Q: What does r2SCAN+rVV10 give for an unsupported (011) nanosheet comprising 16 cationic layers of orthorhombic Pca21-Hf$_{0.5}$Zr$_{0.5}$O$_{2}$ (P$_{s}$ along c, interleaved Hf and Zr atomic layers, nothing adsorbed) (remark: this method missed its lab check; it may have no barrier to the lower form; only metastable)?
A: The Δd_7,8/d$_{bulk}$ (cation layers counted from the positive-polarization face) is 0.7 %, the Δd_8,9/d$_{bulk}$ (cation layers counted from the positive-polarization face) is 0.4 %, the Δd_9,10/d$_{bulk}$ (cation layers counted from the positive-polarization face) is 0.7 %, the Δd_10,11/d$_{bulk}$ (cation layers counted from the positive-polarization face) is 0.8 %, the Δd_11,12/d$_{bulk}$ (cation layers counted from the positive-polarization face) is -0.2 % and the Δd_12,13/d$_{bulk}$ (cation layers counted from the positive-polarization face) is 3.3 %.